Calculated properties

Calculations on an In atom (bonded to 6 O at 2.18 to 2.29 Å) in am-In₂O₃ (pristine, quenched model 5) with HSE06 on r²SCAN geometries (remark: such values missed their lab check, which had only other elements; a learned potential made the glass) yield a QCC C_Q for In-115 of 183 MHz.
With r²SCAN ΔSCF on r²SCAN+rVV10 geometries, we obtain for a Mo atom (in C6H18MoN3; bonded to 3 N, and to O of the surface) of the adsorbed product of the step O-H* + Mo(NMe2)4 → O-Mo(NMe2)3* + HNMe2 on OH-terminated α-cristobalite SiO₂(101) bearing 4.9 single Si–OH groups per square nanometer (coverage = 0.61/nm2) (remark: its lab check passed, but had no case like this; its calibration, in a metal, may not carry over; the product may have lower forms; less sure for a transition metal in a compound) an EB(Mo 3d5/2) (adsorbate-free surface E_vac = 0, calibrated to one experimental line) of 234.58 eV.
With harmonic transition-state theory on optB88-vdW//rev-vdW-DF2, we obtain for the reaction Ni(dmap)2* + H* → Ni(dmap)* + Hdmap* on Al-terminated Ni2Al3(10-11) (Hdmap: 1-dimethylamino-2-propanol, dmap: 1-dimethylamino-2-propoxide) (remark: the same calculation in rev-vdW-DF2 missed its lab check on barriers; the barrier may be far too high, as the path may not begin at the reactant's lowest pose; an earlier saddle may be higher) a log10 of the forward rate constant in site⁻¹ s⁻¹ at 200 °C and unit coverages of -6.9, a log10 of the forward rate constant in site⁻¹ s⁻¹ at 300 °C and unit coverages of -3.4, a log10 of the forward rate constant in site⁻¹ s⁻¹ at 400 °C and unit coverages of -0.9 and a log10 kb (s⁻¹ per site, unit coverages) at 300 °C of 5.1.
Calculations on an O atom (of a hydroxyl; neighbours Ga at 1.86 Å (which has 4 O), Ga at 1.88 Å (5 O); H at 0.994 Å; 0.99 Å from the defect) at interstitial H (charge +1; as a hydroxyl; nearest metals Ga at 2.5 Å, Ga at 2.6 Å, Ga at 2.8 Å, Ga at 2.9 Å and In at 3.1 Å) in a-InGaO (In:Ga = 1:2) (broadened by 1 eV, energy scale aligned to the experimental peak of ZnO) with r²SCAN with a full core hole (remark: not checked against measurements; a learned potential made the glass; includes a lasting rearrangement of the glass) yield an O K-edge absorption cross section at the 1st of 3 peaks of 1.06 Mb, an O K-edge absorption cross section at the 2nd of 3 peaks of 1.20 Mb and a maximum cross-section of the 3rd of 3 peaks in the O K-edge absorption spectrum of 0.78 Mb.
With transition-state theory on PBEsol, we obtain for Co adatom at a close-packed V(110) step (remark: the same calculation in r2SCAN+rVV10 missed its lab check on barriers; the adatom is metastable, as it's lower once it enters or rearranges the surface; functionals disagree on its spin; the prefactor is assumed, and may be tenfold off) an exchange rate per path for step descent at 25 °C of 3e+08 s⁻¹, an exchange rate per path for step descent at 100 °C of 1.8e+09 s⁻¹, an exchange rate per path for step descent at 250 °C of 1.4e+10 s⁻¹ and an exchange rate per path for step descent at 400 °C of 4.3e+10 s⁻¹.
Calculations on the reaction Rh(CH2CHCH2)(CO)2* → Rh(CH2CHCH2)(CO)* + CO* on Si-terminated MnP-type RhSi(011) (axes b < a < c) precovered with 7.6 CH3 per nm² (1.58 nm² cell) with optB88-vdW//rev-vdW-DF2 (remark: the same calculation in rev-vdW-DF2 missed its lab check on clean surfaces' barriers; the barrier may be far too high, as the path may not begin at the reactant's lowest pose; the layer rearranges into a higher form than its reference, and a lower one may exist; the search may have missed a lower arrangement of the layer; the clean surface's value is doubtful) yield a change in transition-state energy from the clean surface, with both energies relative to the gas of 2.53 eV.
Calculations on Zn on Al's site next to interstitial H in alpha-Al2O3 (R-3c) (net spin 2 μB at charge +2 and 1 μB at charge +1) with r2SCAN meta-GGA (remark: it has rearranged away from the named sites; one charge would lose its carrier to a band; such energies were too low in their lab check) yield a vertical emission energy for recombination of a conduction band electron with the defect in charge state +2 of 6.55 eV and an optical ionization energy (vertical) for hole detrapping from charge +2 of 0.60 eV.
With r2SCAN meta-GGA, we obtain for a Ga vacancy near the interface of Si3N4 on the polar faces of Al0.25Ga0.75N (3.9 Å into the Al0.25Ga0.75N from interface 2, the N face, (000-1), of Al0.25Ga0.75N against Si3N4, at a site bonded to 4 N) (remark: one site in one model; a nearby site is lower; a lower state of another sort isn't counted; the same calculation in HSE06 missed its lab check) a (0/-1) charge transition level above the VBM of Al₀.₂₅Ga₀.₇₅N of 1.23 eV.
With r2SCAN meta-GGA, we obtain for substitutional N on the Se site (N_Se) in 2H-WSe₂ (C_3v-symmetric center with charge 0, 2H host at measured lattice parameters) an average distance between the defect N atom and 3 neighboring W atoms of 2.005 Å and a total spin moment m_spin of 1 μ_B.
Calculations on a Zn atom (neighbours O at 1.89, 1.95, 1.99 and 2.06 Å; nearest metal Ga at 2.82 Å) in amorphous Ga-Zn oxide (Ga:Zn = 1:1) (defect-free, quenched sample 8) with HSE06 ΔSCF on r²SCAN geometries (remark: not checked against measurements; a learned potential made the glass) yield a Zn 2p binding energy relative to the average for zinc in the defect-free film of 0.05 eV.
Calculations on a free-standing (100) film of 6 cation layers cut from polar orthorhombic (Pca21) ZrO2 (polar axis c, 1×2 cell, bare, doped with 1 Zn for Zr and 1 O vacancy per 51 Å² cell, dopants in the middle layers) with r²SCAN+rVV10 (remark: not checked against measurements; the doped film is only metastable) yield an average effective coordination number of Zn of 4.1, a mean Zn–ligand bond length of 1.995 Å, an average Bader effective charge of Zn of 1.36 e, a shortest Zn–V_O distance of 2.43 Å and an average change in host bond vectors far from the dopant sites of 0.09 Å.
With r²SCAN+rVV10//rev-vdW-DF2, we obtain for Ru(EtCp)2 adsorbed on Al-terminated RuAl(100) precovered with 2.5 CH3 per nm² (supercell area of 1.61 nm²) (remark: the same calculation in rev-vdW-DF2 missed its lab check on clean surfaces) a binding energy to the surface (negative if bound) of -1.13 eV and an adsorption energy difference from the bare surface (positive if weaker) of -0.34 eV.
With HSE06 hybrid DFT, we obtain for a C dangling bond back-bonded to three Si atoms near the interface of SiO₂ on the polar (0001) and (000-1) faces of 4H-SiC (0.8 Å into the 4H-SiC from interface 2, the C face, (000-1), of 4H-SiC against SiO2, total charge 0, reaction: C-H + HCl → C-Cl + H2) (remark: one path at one site in one model; not checked against measurements) a ΔETS relative to a lone neutral passivated DB and HCl gas of 6.74 eV and a reaction energy at infinite separation of reactants and products of 2.22 eV.
Calculations on a Be–Be defect pair (Be_B–Be_B) in cubic BN (q = 0) with r2SCAN meta-GGA (remark: such values missed their lab check; the ground state's spin is unsure) yield an initial-state N 1s core-level binding energy shift relative to the pristine crystal for an atom 1.1 Å from the defect center of -1.00 eV, an initial-state contribution to the N 1s XPS binding-energy shift from the pristine crystal, averaged over 4 atoms 2.1 Å from the defect centre of -1.20 eV, an initial-state N 1s core-level binding-energy shift relative to the perfect crystal (single atom 2.8 Å from the defect center, lower value of the 2 inequivalent sites at that distance) of -0.49 eV and an initial-state chemical shift of the nitrogen 1s binding energy, referenced to the perfect lattice, for the atom with the higher value of 2 distinct kinds lying 2.8 Å from the centre of the defect of -0.41 eV.
With PBEsol ΔSCF on r²SCAN+rVV10 geometries, we obtain for a surface O atom (bonded to Hf, and to Si of the adsorbate; accepting an H bond from O; 0.3 Å below the adsorbate-free surface's top heavy atom) beside the adsorbed product of the step O-H* + SiH2(NEt2)2 → O-SiH2(NEt2)* + HNEt2 on hydroxylated monoclinic HfO2(-111), with 2.3 terminal OH, 2.3 bridging OH and 2.3 H2O per nm² (coverage 0.76 per nm²) (remark: its lab check passed, but had no case like this; the product may have lower forms) an EB(O 1s) (adsorbate-free surface E_vac = 0, calibrated to one experimental line) of 535.63 eV and a ΔEB(O 1s) relative to the substrate line of 0.75 eV.
Calculations on the reaction GeH3Cl(g) → GeH3* + Cl* (dissociative adsorption) at two bonded surface atoms (bare Ge and bare Ge) on otherwise H-covered Ge(110) (1.36 nm² cell) with transition-state theory on rev-vdW-DF2//r²SCAN+rVV10 (remark: r2SCAN+rVV10 missed its lab check on barriers) yield a base-10 logarithm of the per-site rate (s⁻¹, per free site) of barrier crossing from the gas at 1 Torr and 300 °C of 0.5, a base-10 logarithm of the per-site rate (s⁻¹, per free site) of barrier crossing from the gas at 1 Torr and 400 °C of 0.7, a base-10 logarithm of the per-site rate (s⁻¹, per free site) of barrier crossing from the gas at 1 Torr and 500 °C of 0.9, a log10 of the rate constant in s⁻¹ from the adsorbed state at 300 °C of 8.3, a log10 of the rate constant in s⁻¹ from the adsorbed state at 400 °C of 8.8 and a log10 of the rate constant in s⁻¹ from the adsorbed state at 500 °C of 9.2.
Calculations on bilayer WSSe along the AbA BcB → AbA CaC sliding path (bottom layer S-W-Se, top layer Se-W-S, read upward) (compressed along the stacking direction at 8 GPa, stacking written bottom first, anions in caps) with optB86b-vdW (remark: not checked against measurements) yield a unit-cell parameter frozen at the single-layer value of 3.232 Å, a change in the electrostatic potential step (top vacuum minus bottom vacuum) of 215.4 mV, an out-of-plane 2D switchable polarisation (magnitude of ΔPz/2) of 0.953 pC/m, a monolayer 2D elastic constant C11 of 138.3 N/m and a monolayer 2D elastic constant C12 of 26.7 N/m.
Calculations on a Ga–Al defect pair (Ga_Hf–Al_Zr) in HfZrO₄ (No. 7) (polar orthorhombic phase, Hf and Zr in alternate (001) planes, charge -2, atom: O with 1 Al at 1.87 Å, 1 Ga at 1.91 Å and 1 Zr at 2.20 Å, 1.9 Å from the defect) with r²SCAN ΔSCF (remark: such values missed their lab check) yield an O 1s XPS chemical shift vs. the equivalent site in the defect-free crystal of -0.29 eV, an O 1s binding energy minus its site-averaged value in the defect-free lattice of -0.51 eV, an initial-state O 1s binding-energy shift with respect to the corresponding site in the pristine crystal of -0.48 eV and a core-hole screening component of the oxygen 1s XPS chemical shift vs. the same crystallographic site in the defect-free crystal of 0.19 eV.
With HSE06 hybrid DFT, we obtain for N on O's site in amorphous Ga-Zn oxide (Ga:Zn = 5:1) (mean over sites, Fermi level at the conduction band minimum, against ½N2 and ½O2) (remark: a learned potential made the glass; not checked against measurements, and a related check on crystals missed; a single hole may be bound too weakly) a formation energy of the defect in the 0 charge state of 4.65 eV.
Calculations on a Cr–Ga defect pair (Crᵢ–Ga_Si) in diamond cubic Si (No. 227) (ground-state structure at each charge state q) with HSE06 hybrid DFT yield a relaxation volume for q = +1, EF at the VBM of 11.4 Å^3, a relaxation volume in charge state +1 with the Fermi level at the conduction band minimum of 8.5 Å^3, a biaxial strain coefficient of the defect formation energy ((001) plane, tensile positive), lowest value over all orientations, charge state +1, Fermi energy at the valence-band edge of -108 meV/%, a largest (most positive) strain derivative of the formation energy among defect orientations, (001) biaxial tension, charge state +1, Fermi level at the valence band maximum of -48 meV/%, a minimum ∂E_form/∂ε over orientations, uniaxial tension along [110] with lateral relaxation, charge state +1, Fermi level at Ev of -58 meV/% and an upper limit over orientations of the formation energy vs. tensile strain slope, uniaxial stress along [110], charge +1, Fermi energy at the valence band edge of -7 meV/%.
Calculations on an O atom (bonded to 1 In and 2 Ga; 3.78 Å from the defect) at interstitial H (charge +1; as a hydroxyl; nearest metals Zn at 2.5 Å, Zn at 2.5 Å, In at 2.6 Å, In at 2.7 Å and In at 2.8 Å) in a-In–Ga–Zn–O with cation ratio In:Ga:Zn = 1:3:2 with HSE06 on r²SCAN geometries (remark: such values missed their lab check; a learned potential made the glass; the sign means little, as η is near 1) yield a ¹⁷O quadrupole coupling C_Q (eQV_zz/h) of 3.31 MHz.
With harmonic transition-state theory on r²SCAN+rVV10//rev-vdW-DF2, we obtain for the reaction SiCl3I* → SiCl3* + I* on Co/Si-terminated CoSi2(110) (remark: the same calculation in rev-vdW-DF2 missed its lab check on barriers) a log10(kf/s⁻¹) at 200 °C of 7.7, a log10(kf/s⁻¹) at 300 °C of 8.5, a log10(kf/s⁻¹) at 400 °C of 9.1, a log10 kb (s⁻¹ per site, unit coverages) at 300 °C of -4.3 and a log10 of the reactive sticking coefficient at 300 °C of -1.6.
Calculations on an In atom (bonded to 6 O; 3.64 Å from the defect) at an O vacancy (charge 0; the missing O was bonded to 2 In and 1 Ga; nearest metals Ga at 1.6 Å, In at 2.0 Å, In at 2.3 Å, In at 3.6 Å and In at 3.7 Å) in a-InGaO (In:Ga = 1:1) with r2SCAN meta-GGA (remark: such values missed their lab check, which had only other elements; a learned potential made the glass) yield a QCC C_Q for In-115 of 195 MHz and an asymmetry parameter of the nuclear quadrupole interaction of 0.59.
With binary-encounter-Bethe (BEB) theory on Hartree-Fock orbitals with an ωB97M-V threshold, we obtain for gaseous RuF(CO) (name: carbonylfluororuthenium) (remark: not checked against measurements; its ionization threshold is unsure) a total electron impact ionisation cross-section at 10 eV of 0.0433 Å² and a total electron impact ionisation cross-section at 12 eV of 0.306 Å².